We ran DFT (r2SCAN) on CrAu<sub>8</sub>Al<sub>2</sub> [C2/m, #12] and found that its average volume of chromium atoms by Bader partitioning is 11.6 Å^3, its average volume of gold atoms by Bader partitioning is 20.0 Å^3 and its average volume of aluminum atoms by Bader partitioning is 6.6 Å^3.
When BaCu5In [I-4m2] is calculated with DFT (r2SCAN), the average volume of barium atoms by Bader partitioning is 22.5 Å^3, the average volume of copper atoms by Bader partitioning is 15.8 Å^3 and the average volume of indium atoms by Bader partitioning is 19.4 Å^3.
When PdCuAl<sub>3</sub> [P3m1, #156] is calculated with DFT (r2SCAN), the average volume of palladium atoms by Bader partitioning is 29.2 Å^3, the average volume of copper atoms by Bader partitioning is 21.1 Å^3 and the average volume of aluminum atoms by Bader partitioning is 8.7 Å^3.
We ran DFT (r2SCAN) on Na3Tl(NO3)4 [R32] and found that its average volume of sodium atoms by Bader partitioning is 8.6 Å^3, its average volume of thallium atoms by Bader partitioning is 27.7 Å^3, its average volume of nitrogen atoms by Bader partitioning is 6.0 Å^3 and its average volume of oxygen atoms by Bader partitioning is 16.5 Å^3.
When La<sub>3</sub>SnO<sub>6</sub> [Cmc2<sub>1</sub>, #36] is calculated with DFT (r2SCAN), the average volume of lanthanum atoms by Bader partitioning is 18.8 Å^3, the average volume of tin atoms by Bader partitioning is 17.1 Å^3 and the average volume of oxygen atoms by Bader partitioning is 15.2 Å^3.
When La<sub>2</sub>AgAlS<sub>5</sub> [Cmc2<sub>1</sub>, #36] is calculated with DFT (r2SCAN), the average volume of silver atoms by Bader partitioning is 18.4 Å^3, the average volume of lanthanum atoms by Bader partitioning is 20.6 Å^3, the average volume of aluminum atoms by Bader partitioning is 5.3 Å^3 and the average volume of sulfur atoms by Bader partitioning is 26.8 Å^3.
We ran DFT (r2SCAN) on CaGdNi<sub>2</sub>Zn [Imm2, #44] and found that its average volume of calcium atoms by Bader partitioning is 13.5 Å^3, its average volume of gadolinium atoms by Bader partitioning is 19.8 Å^3, its average volume of nickel atoms by Bader partitioning is 20.1 Å^3 and its average volume of zinc atoms by Bader partitioning is 19.7 Å^3.
When RbLi3Cd4F12 [No. 204] is calculated with DFT (r2SCAN), the average volume of rubidium atoms by Bader partitioning is 21.5 Å^3, the average volume of lithium atoms by Bader partitioning is 3.6 Å^3, the average volume of cadmium atoms by Bader partitioning is 14.1 Å^3 and the average volume of fluorine atoms by Bader partitioning is 15.1 Å^3.
We ran DFT (r2SCAN) on LaMnSi [P4/nmm] and found that its average volume of lanthanum atoms by Bader partitioning is 26.4 Å^3, its average volume of manganese atoms by Bader partitioning is 14.1 Å^3 and its average volume of silicon atoms by Bader partitioning is 26.0 Å^3.
We ran DFT (r2SCAN) on Hf<sub>2</sub>ZnSi<sub>2</sub> [C2/m, #12] and found that its average volume of hafnium atoms by Bader partitioning is 14.8 Å^3, its average volume of zinc atoms by Bader partitioning is 14.3 Å^3 and its average volume of silicon atoms by Bader partitioning is 18.8 Å^3.
When Sc<sub>4</sub>HfN<sub>4</sub> [I4/m, #87] is calculated with DFT (r2SCAN), the average volume of scandium atoms by Bader partitioning is 9.7 Å^3, the average volume of hafnium atoms by Bader partitioning is 20.1 Å^3 and the average volume of nitrogen atoms by Bader partitioning is 14.1 Å^3.
When Ba<sub>3</sub>Bi<sub>2</sub>CdO<sub>9</sub> [P-3m1, #164] is calculated with DFT (r2SCAN), the average volume of barium atoms by Bader partitioning is 23.6 Å^3, the average volume of bismuth atoms by Bader partitioning is 12.2 Å^3, the average volume of cadmium atoms by Bader partitioning is 12.8 Å^3 and the average volume of oxygen atoms by Bader partitioning is 14.1 Å^3.